[MACE-MPA-0 (machine-learned potential)] Y2Sc2InN5 in Imm2: V/N = 13.1 A^3/atom